Computed values

Compound & Symmetry & System & Theory & Theoretical VBM–CBM gap [eV] \\
\hline
CaGaAlSe$_2$S$_2$ & No. 4 & (010) biaxial strain, ε$_∥$ = +1.6%, ε$_⊥$ = 0 & HSE06 hybrid DFT & 2.4 \\